First-principles data

Calculations on Nb4OTe9I4 (C2/c) with HSE06 yield a calculated band gap of 0.94 eV.
With r2SCAN with spin–orbit coupling, we obtain for ordered FrGaSe0.5S1.5 (P1) a valence-band spin splitting Δ_v of 49 meV, a valence-band spin-splitting coefficient α of 0.43 eV Å and a SOC-induced conduction-band spin splitting of 0.00 meV.